When orthorhombic trilead tetraoxide (Pb3O4) in Pbam is calculated with optB88-vdW, the electron band mass is 0.52 mₑ.
We ran DFT-r2SCAN on hexagonal uranic oxide (UO3) in P6/mmm (remark: doubtful) and found that its electron band mass is 1.91 mₑ.